Calculated properties

Crystal & Space group & Case & Method & Result \\
\hline
Ag2ZnSiSSe3 & Cm & -2.4% biaxial strain in the (100) plane & DD-r2SCANH & computed direct gap E$_{g}$,dir 2.069 eV \\
rhombohedral Ga$_{4}$SiGe$_{3}$O$_{14}$ & R$\bar{3}$m, no. 166 & - & r2SCAN & cell volume per atom 9.4 Å^3/atom \\
orthorhombic Ge$_{2}$SiN$_{4}$ & Imma, no. 74 & -2.25% biaxial strain in the (001) plane & AK13 & computed direct gap E$_{g}$,dir 3.520 eV \\
C15 LaPt$_{2}$ & Fd$\bar{3}$m, no. 227 & - & PBEsol & lowest ω$_{opt}$(Γ) (< 0 if imaginary) 59.21 cm-1 \\